HISS run on H_i point defect near the interface of a-SiO2 on a-InGaZnO4, within amorphous SiO2, 5.7 Å off interface 1, attached to 1 O in charge state q = +1, to 1 Si in charge state q = -1, electron chemical potential at the VBM of a-InGaZnO4, H2 molecules as reference (remark: one site in one model; its depth differs with its charge; not checked against measurements) finished: E^f (q = +1) = -2.99 eV